DFT results

(110)-oriented Hf3 Mo1 Ru2 surface [No. 123], film 4.5 angstroms in thickness
functional: optB88-vdW
D(E) averaged from about 0.2 eV below to about 0.2 eV above E_F: 0.796 states/eV per atom